formula, case, theory, remark, Arrhenius activation energy of the surface reaction starting from the adsorbed state at 250 °C [eV], "log10 of the surface reaction rate constant relative to the adsorbed state, k in s⁻¹, T = 250 °C", log10(k_−1/s⁻¹) for the reverse step at 250 °C, log10 of the reaction probability at 250 °C
OH-terminated amorphous SiO2 (4.1 OH nm⁻²), "reaction O-H* + Hf(NEtMe)4 → O-Hf(NEtMe)3* + HNEtMe (Hf(NEtMe)4 = tetrakis(ethylmethylamido)hafnium) at a full inhibitor layer of acetic acid (bound by AcOH + OH* → C2H3O2* + H2O; 3.4 per nm²), 1.45 nm² supercell, gas pressure 10 Pa", transition-state theory on rev-vdW-DF2//r2SCAN+rVV10, "not checked against measurements; from a constrained structure, not a true saddle; one patch of a glass that a learned potential made; the slab has a lower form; with estimated vibrations", 0.56, 7.7, 6.5, -10.0